Computed values

Sc3Cu4Ga2 (P-3m1) / DFT (r2SCAN) / unscreened plasma energy of the conduction electrons: 3.53 eV / smallest principal Drude plasma energy ħω_p: 3.43 eV / lowest bulk plasmon energy: 14.14 eV / LSPR quality factor −ε′/ε″ (λ = 633 nm): 0.18 / solar energy absorption of an opaque layer: 45 % / visible transmittance T_vis at a film thickness of 10 nm: 30 %
Zr5RuCu4 (P4/mmm) / DFT (r2SCAN) / Vzz(Ru): -1.68 ×10²¹ V/m² / EFG asymmetry parameter η at the Ru site: 0.00 / magnitude of CQ(Ru): 18.7 MHz / highest zero-field quadrupole resonance frequency of the Ru nuclei: 5.60 MHz
Zr2V3Ni (P63/mmc) / DFT (r2SCAN) / ρλ along the worst axis: 25.5 ×10⁻¹⁶ Ω m²
NiTi2S4 (C2/m) / hybrid DFT (HSE06) / smallest eigenvalue of the electron effective-mass tensor: 0.62 m_0 / largest eigenvalue of the electron effective-mass tensor: 2.9 m_0 / conduction-band density-of-states effective mass: 1.2 m_0 / effective DOS Nc (T = 300 K): 3.4e+19 per cm³ / valence-band hole effective mass: 0.94 m_0 / smallest principal hole effective mass: 0.73 m_0
Cs3CaZn2F9 (P-3m1) / DFT (r2SCAN) / hole eff. mass (ab plane): 4.0 m_0 / hole effective mass along c: 5.1 m_0
Sc4Rh3Ga (P4/mmm) / DFT (r2SCAN) / imaginary dielectric function ε2 (interband only) at 0.5 eV: 65 / imaginary dielectric function ε2 (interband only) at 0.75 eV: 50 / imaginary dielectric function ε2 (interband only) at 1 eV: 47 / imaginary dielectric function ε2 (interband only) at 1.25 eV: 29 / imaginary dielectric function ε2 (interband only) at 1.5 eV: 21 / imaginary dielectric function ε2 (interband only) at 2 eV: 13
Ti4VMn5 (P4/mmm) / DFT (r2SCAN) / ħω_p: 4.25 eV / RMS Fermi velocity: 3.57 ×10⁵ m/s / electrical resistivity times electron MFP: 10.5 ×10⁻¹⁶ Ω m² / lowest plasma frequency ωp: 3.24 eV / maximum plasma frequency: 4.67 eV / resistivity × MFP along the best axis: 8.32 ×10⁻¹⁶ Ω m²
Nb3WTe6Se2 (Imm2) / r²SCAN+rVV10 / cell volume per atom: 25.4 Å³ per atom
TiPd8 (I4/mmm) / DFT (r2SCAN) (remark: metallic, and in good metals electrons carry most of the heat) / ratio of bulk to shear moduli (K/G): 3.14 / longitudinal elastic wave velocity (vl): 4.91 km/s / speed of sound (transverse waves): 2.32 km/s / Debye sound velocity vD: 2.61 km/s / Debye temperature: 316 K / minimum lattice thermal conductivity κ_min: 0.88 W/mK
CaZnPb (P63/mmc) / DFT (r2SCAN) / magnitude of CQ(Zn): 23.1 MHz / highest zero-field quadrupole resonance frequency of the Zn nuclei: 6.92 MHz / Vzz(Pb): -12.2 ×10²¹ V/m² / EFG asymmetry parameter η at the Pb site: 0.00
Co2Pt3Cu (P4/mmm) / DFT (r2SCAN) / Vzz(Co): -5.65 ×10²¹ V/m² / EFG asymmetry parameter η at the Co site: 0.00 / magnitude of CQ(Co): 57.4 MHz / highest zero-field quadrupole resonance frequency of the Co nuclei: 12.3 MHz / Vzz(Cu): 0.04 ×10²¹ V/m²
Cs4Hg3Cl10 (I4/mmm) / r²SCAN+rVV10 / Cs 5p electron count per atom (filled states): 6.0 / cesium 5p band centre (filled states only, valence band top at zero): -6.84 eV / Hg 5d electron count per atom (filled states): 10 / mercury 5d band centre (filled states only, valence band top at zero): -5.80 eV / Cl 3p electron count per atom (filled states): 5.7 / chlorine 3p band centre (filled states only, valence band top at zero): -1.94 eV
HfMnC (P-62m) / DFT (r2SCAN) / density of states at the Fermi level with spin-orbit coupling: 0.34 per eV per atom / cohesive energy with SOC: 5.88 eV/atom
BiPtAlO6 (P-31c) / DFT (r2SCAN) / 11 component of the elastic stiffness tensor in Voigt notation: 315 GPa / 12 component of the elastic stiffness tensor in Voigt notation: 110 GPa / 13 component of the elastic stiffness tensor in Voigt notation: 108 GPa / 33 component of the elastic stiffness tensor in Voigt notation: 193 GPa / 44 component of the elastic stiffness tensor in Voigt notation: 121 GPa / 15 component of the elastic stiffness tensor in Voigt notation: 3.9 GPa
YbCoB5O10 (P21/c) / r²SCAN+U / enthalpy of formation: -2.69 eV/atom
TbTiGe (I4/mmm) / DFT (r2SCAN) / reflectivity at 450 nm: 41 % / reflectivity at 550 nm: 49 % / reflectivity at 633 nm: 48 % / reflectivity at 650 nm: 48 %